Q: What does LAK on r2SCAN geometries give for an O atom (neighbours Zn at 1.92 Å (which has 4 O), In at 2.05 Å (5 O), In at 2.12 Å (5 O); 2.5 Å from the defect) at an O vacancy (charge +2; the missing O was bonded to 3 In and 1 Zn; nearest metals In at 2.3 Å, In at 2.5 Å, In at 2.6 Å, In at 2.8 Å and Zn at 2.9 Å) in amorphous In-Zn oxide (In:Zn = 2:1) (remark: such values missed their lab check; a learned potential made the glass; includes a lasting rearrangement of the glass)?
A: The ¹⁷O QCC (C_Q) is 4.27 MHz and the EFG asymmetry parameter η is 0.45.

Q: What does HSE06 on r2SCAN geometries give for an O atom (bonded to 3 In; 3.17 Å from the defect) at interstitial H (charge +1; as a hydroxyl; nearest metals In at 2.6 Å, In at 2.7 Å, In at 3.1 Å, In at 3.3 Å and In at 3.4 Å) in glassy In₂O₃ (remark: such values missed their lab check; a learned potential made the glass; includes a lasting rearrangement of the glass; the sign means little, as η is near 1)?
A: The ¹⁷O QCC (C_Q) is 4.13 MHz.

Q: What does LAK on r2SCAN geometries give for an O atom (bonded to 1 Ga and 2 Zn; 3.83 Å from the defect) at an O vacancy (charge +2; the missing O was bonded to 1 In and 2 Ga; nearest metals In at 1.9 Å, Ga at 2.5 Å, Ga at 2.6 Å, Ga at 3.0 Å and Ga at 3.3 Å) in amorphous In-Ga-Zn oxide (In:Ga:Zn = 2:3:1) (remark: such values missed their lab check; a learned potential made the glass)?
A: The ¹⁷O QCC (C_Q) is 4.35 MHz.

Q: What does LAK on r2SCAN geometries give for an O atom (bonded to 4 Zn at 1.93 to 2.10 Å) in amorphous indium-zinc oxide (1:5 In:Zn) (quenched sample no. 6, free of defects) (remark: such values missed their lab check; a learned potential made the glass)?
A: The ¹⁷O QCC (C_Q) is -2.41 MHz.